DFT results

[r2SCAN+rVV10] In4Se3S (R3m) (remark: doubtful: the cell and its end members may not have kept one structure): mixing energy relative to InSe and InS in the R3m structure = 4.563 meV atom⁻¹